Computed values

compound  space group  method  remark  formation energy per atom [eV/atom]
Ti2VAlC2  P3m1  r2SCAN+rVV10  doubtful: it includes the strain energy of another functional's geometry  -0.82